Compound & Symmetry & System & Method & Result \\
\hline
(100)-oriented ordered InP$_{0.8}$Sb$_{0.2}$ surface & I$\bar{4}$m2 & 8.5 Å film & PBEsol & mean NN distance 2.554 Å; slab thickness d between the centres of the outermost atoms 7.642 Å; closest atom–atom distance 2.506 Å \\
ordered Mg$_{0.75}$Zn$_{0.25}$SiN$_2$ & P1 & - & PET-MAD-S 1.6 (machine-learned potential) & bulk elastic modulus 177 GPa \\